DFT results

| formula | system | functional | remark | quadrupole interaction constant C_Q of the ⁷¹Ga nucleus [MHz] | EFG tensor asymmetry |
|---|---|---|---|---|---|
| InGaZnO4 (amorphous, quench rate = 3 K/ps) | Ga atom (bonded to 4 O; 3.48 Å from the defect) at an O vacancy holding one H (charge -1; as H on metal; the missing O was bonded to 3 Ga; nearest metals Ga at 1.9 Å, Ga at 2.4 Å, Ga at 2.5 Å, Ga at 2.7 Å and Zn at 3.4 Å) | r²SCAN | such values missed their lab check; a learned potential made the glass; it may ionize in a larger cell; metals trap two of the electrons, and in HSE06 such forms are almost never as stable as charge +1 | 20.6 | 0.52 |